low-density a-InGaZnO4 model with ρ = 5.53 g·cm⁻³, O atom (of a hydroxyl; neighbours Ga at 1.98 Å (which has 5 O), Zn at 2.04 Å (5 O), Ga at 2.26 Å (5 O); H at 0.967 Å; 0.97 Å from the defect) at interstitial H (charge +1; as a hydroxyl; nearest metals Zn at 2.4 Å, Ga at 2.6 Å, Ga at 2.6 Å, In at 3.1 Å and Zn at 3.2 Å), 1 eV broadening applied, energy calibrant: measured ZnO peak | r²SCAN with half a core hole (remark: not checked against measurements; a learned potential made the glass) | peak cross-section of the O K-edge absorption (1st of 4 peaks) 1.11 Mb | peak cross-section of the O K-edge absorption (2nd of 4 peaks) 1.16 Mb | peak cross-section of the O K-edge absorption (3rd of 4 peaks) 1.06 Mb | peak cross-section of the O K-edge absorption (4th of 4 peaks) 0.48 Mb